First-principles data

A sheet of TiSSe (-1.2% uniaxial strain in its plane, at right angles to a shortest lattice vector) was studied in PBEsol, where its near-Fermi-level density of states (DOS, window half-width ≈ 0.2 eV) equals 0.252 states/eV per atom, its ΔE vs. the undeformed cell equals 1.247 meV/atom and its uniaxial stress (tension positive) equals -0.871 N/m.